First-principles data

| Crystal | Symmetry | Case | Method | Remark | Unpaired electron number in the q = +1 state | Unpaired electron number in the q = 0 state |
|---|---|---|---|---|---|---|
| cesium lithium sulfate | Pnma | Li self-interstitial (Liᵢ) | r2SCAN with HSE06 band edges | further charges may be stable; The perfect crystal gains by a distortion that a defect or a carrier set off in another calculation, so it is probably unstable at 0 K, and these numbers are for the undistorted form | 0.00 | 1 |